| crystal | space group | case | functional | remark | result |
|---|---|---|---|---|---|
| cobalt monoboride | Cmcm | - | optB88-vdW | - | D(E) averaged from about 0.2 eV below to about 0.2 eV above E_F 0.372 states/eV per atom; mean magnitude of the group velocity on the Fermi surface 3.069 10⁵ m/s |
| PtCd5 | P-6m2 | - | SCAN | - | D(E) averaged from about 0.2 eV below to about 0.2 eV above E_F 0.327 states/eV per atom |
| Mg2Sc2Cu | I4/mmm | -1% uniaxial strain along [100] | HSE06 | - | D(E) averaged from about 0.2 eV below to about 0.2 eV above E_F 0.414 states/eV per atom |
| Zr2Ru3Si | R-3m | - | N12 | - | D(E) averaged from about 0.2 eV below to about 0.2 eV above E_F 1.010 states/eV per atom |
| Ag2LaZn3 | P6/mmm | - | M06-SX | - | D(E) averaged from about 0.2 eV below to about 0.2 eV above E_F 0.310 states/eV per atom |
| MnPt5 | P4/mmm | - | PBEsol | not the ground state | D(E) averaged from about 0.2 eV below to about 0.2 eV above E_F 1.359 states/eV per atom; spin polarization P close to the Fermi level 21.21 %; G_VRH 76.62 GPa; polycrystalline Young's modulus (Hill) 208.1 GPa; elastic constant C11 384.9 GPa; elastic constant C12 145.3 GPa |
| Lu2InS | R-3m | - | LDA (VWN) | - | D(E) averaged from about 0.2 eV below to about 0.2 eV above E_F 0.421 states/eV per atom; mean magnitude of the group velocity on the Fermi surface 5.305 10⁵ m/s |
| CoNi2Ga | P4/mmm | -2% uniaxial strain along [001] | HSE06 | - | D(E) averaged from about 0.2 eV below to about 0.2 eV above E_F 0.311 states/eV per atom; spin polarization P close to the Fermi level -17.48 %; largest single-site spin moment (m_max) 2.079 μB |